Relaxed structures from a DFT study of Ru(EtCp)2 adsorbed on Si0.5Ge0.5(100)-(2×1), with one H on each dimer atom

They can include metastable forms and reference structures, such as a clean host or a free molecule. Learned potentials proposed many of the starting structures, and made any amorphous part.

A slab (C14Ge28H42RuSi28), relaxed in r2SCAN+rVV10 with the first 32 atoms held:
113
Lattice="11.0667 0 0 0 11.0667 0 0 0 35" pbc="T T F"
H 3.598 0.842 5.015
H 9.121 0.841 5.006
H 4.704 1.916 5.021
H 10.257 1.954 5.036
H 0.807 3.582 5.037
H 6.372 3.599 5.017
H 1.93 4.685 5.029
H 7.483 4.721 5.046
H 9.133 6.326 5.044
H 3.584 6.371 5
H 4.724 7.489 5.036
H 10.237 7.505 5.044
H 0.831 9.102 5.049
H 6.342 9.119 5.042
H 1.928 10.234 5.017
H 7.467 10.225 5.018
Ge 2.767 0 5.959
Ge 8.3 0 5.959
Si 0 2.767 5.959
Ge 5.533 2.767 5.959
Ge 2.767 5.533 5.959
Si 8.3 5.533 5.959
Si 0 8.3 5.959
Si 5.533 8.3 5.959
Si 1.383 1.383 7.343
Ge 6.917 1.383 7.343
Si 4.15 4.15 7.343
Ge 9.683 4.15 7.343
Si 1.383 6.917 7.343
Si 6.917 6.917 7.343
Ge 4.15 9.683 7.343
Ge 9.683 9.683 7.343
Si 2.725 2.806 8.676
Si 0.051 5.512 8.705
Ge 5.533 5.533 8.719
Ge 2.754 8.277 8.741
Si 8.258 8.303 8.688
Si 5.549 11.047 8.716
Ge 11.064 0.048 8.758
Ge 8.333 2.741 8.787
Ge 4.119 1.386 9.989
Ge 9.665 6.9 9.986
Si 1.37 4.126 10.139
Si 6.931 4.162 10.058
Si 1.398 9.707 10.051
Si 9.719 1.401 10.229
Ge 4.161 6.916 10.22
Ge 6.908 9.666 10.17
Ge 5.533 2.78 11.37
Si 8.279 5.541 11.354
Ge 11.053 8.333 11.354
Si 2.769 11.057 11.357
Si 0.041 2.763 11.586
Ge 2.732 5.489 11.62
Si 5.536 8.302 11.635
Ge 8.344 11.064 11.632
Si 1.465 1.286 12.832
Si 6.984 6.835 12.837
Si 4.084 9.772 12.831
Ge 6.833 1.439 12.93
Ge 9.633 4.239 12.85
Ge 1.284 6.993 12.913
Si 9.785 9.616 12.907
Ge 4.226 4.073 12.965
Si 5.006 0.446 14.104
Si 6.073 5.075 14.12
Si 10.516 6.067 14.114
Ge 8.79 7.792 14.1
Ge 2.272 8.871 14.121
Si 0.516 10.586 14.078
Ge 3.272 2.162 14.158
Ge 7.782 3.322 14.162
H 5.358 0.027 15.494
H 5.747 5.49 15.514
H 10.85 5.714 15.518
H 2.537 5.876 15.511
H 8.362 8.163 15.531
H 0.17 10.993 15.475
H 2.865 2.475 15.602
H 8.19 2.973 15.603
H 2.683 8.507 15.557
H 0.833 4.001 16.457
C 2.568 5.423 16.491
C 1.662 4.438 16.994
H 10.4 7.689 16.98
H 8.674 5.994 17.117
H 9.717 4.608 17.434
H 4.341 6.402 17.445
C 3.527 5.697 17.513
H 1.547 9.086 17.607
H 1.727 1.41 17.762
C 8.938 5.241 17.863
C 10.953 7.613 17.905
H 8.052 4.628 18.04
Ru 1.544 6.225 18.245
C 1.058 8.358 18.237
C 2.05 4.098 18.327
C 3.209 4.879 18.642
C 1.942 1.641 18.808
H 3.024 1.581 18.944
H 0.337 3.065 19.039
C 10.624 6.762 19.011
C 1.423 3.035 19.17
C 9.421 5.883 19.157
H 1.474 0.872 19.427
C 1.469 7.972 19.547
H 3.745 4.852 19.579
H 8.608 6.481 19.587
H 9.647 5.106 19.894
C 0.544 6.991 20.022
H 2.326 8.35 20.083
H 1.618 3.246 20.226
H 0.576 6.501 20.984

A slab (C14Ge28H42RuSi28), relaxed in r2SCAN+rVV10 with the first 32 atoms held:
113
Lattice="11.0667 0 0 0 11.0667 0 0 0 35" pbc="T T F"
H 3.598 0.842 5.015
H 9.121 0.841 5.006
H 4.704 1.916 5.021
H 10.257 1.954 5.036
H 0.807 3.582 5.037
H 6.372 3.599 5.017
H 1.93 4.685 5.029
H 7.483 4.721 5.046
H 9.133 6.326 5.044
H 3.584 6.371 5
H 4.724 7.489 5.036
H 10.237 7.505 5.044
H 0.831 9.102 5.049
H 6.342 9.119 5.042
H 1.928 10.234 5.017
H 7.467 10.225 5.018
Ge 2.767 0 5.959
Ge 8.3 0 5.959
Si 0 2.767 5.959
Ge 5.533 2.767 5.959
Ge 2.767 5.533 5.959
Si 8.3 5.533 5.959
Si 0 8.3 5.959
Si 5.533 8.3 5.959
Si 1.383 1.383 7.343
Ge 6.917 1.383 7.343
Si 4.15 4.15 7.343
Ge 9.683 4.15 7.343
Si 1.383 6.917 7.343
Si 6.917 6.917 7.343
Ge 4.15 9.683 7.343
Ge 9.683 9.683 7.343
Si 2.724 2.805 8.673
Si 0.05 5.511 8.702
Ge 5.534 5.532 8.721
Ge 2.753 8.279 8.743
Si 8.258 8.305 8.686
Si 5.55 11.047 8.714
Ge 11.064 0.045 8.762
Ge 8.334 2.739 8.789
Ge 4.115 1.381 9.984
Ge 9.665 6.902 9.981
Si 1.363 4.121 10.133
Si 6.933 4.161 10.061
Si 1.394 9.702 10.06
Si 9.717 1.396 10.234
Ge 4.163 6.918 10.221
Ge 6.91 9.671 10.168
Ge 5.533 2.769 11.362
Si 8.281 5.549 11.35
Ge 11.05 8.321 11.364
Si 2.766 11.059 11.36
Si 0.037 2.76 11.589
Ge 2.724 5.485 11.607
Si 5.541 8.31 11.633
Ge 8.344 11.057 11.644
Si 1.458 1.281 12.84
Ge 9.626 4.241 12.845
Si 6.99 6.846 12.835
Si 4.087 9.775 12.831
Ge 6.828 1.439 12.937
Ge 4.216 4.069 12.938
Ge 1.285 6.976 12.921
Si 9.786 9.604 12.923
Si 4.997 0.451 14.113
Ge 7.762 3.343 14.145
Si 6.051 5.086 14.087
Si 10.525 6.045 14.138
Ge 8.798 7.777 14.126
Ge 2.281 8.856 14.111
Si 0.529 10.566 14.081
Ge 3.263 2.175 14.157
H 5.347 0.018 15.498
H 5.705 5.5 15.481
H 10.867 5.645 15.537
H 0.217 10.934 15.489
H 2.845 2.522 15.593
H 10.733 3.019 15.637
H 8.161 3.068 15.597
H 8.365 8.139 15.557
H 2.68 8.514 15.556
H 8.954 1.097 16.316
C 10.704 2.478 16.571
C 9.758 1.47 16.934
H 5.699 3.218 16.971
H 7.52 4.81 17.097
H 6.689 1.769 17.156
H 9.851 9.429 17.467
C 5.908 2.369 17.627
H 4.999 1.768 17.687
C 0.546 2.635 17.661
H 1.376 3.324 17.7
C 8.011 4.618 18.039
H 9.739 6.041 17.988
C 10.069 1.001 18.248
Ru 9.602 3.138 18.334
C 9.186 5.276 18.512
C 9.966 9.584 18.543
C 0.155 1.726 18.692
H 8.319 10.968 18.736
H 11.032 9.527 18.773
C 6.348 2.83 19.011
C 7.586 3.672 19.028
C 9.39 10.941 18.957
H 9.46 8.766 19.059
H 5.536 3.404 19.475
H 0.639 1.605 19.651
H 6.511 1.961 19.655
C 9.498 4.745 19.8
H 9.492 0.01 20.038
C 8.513 3.759 20.115
H 10.33 5.034 20.423
H 8.467 3.173 21.021
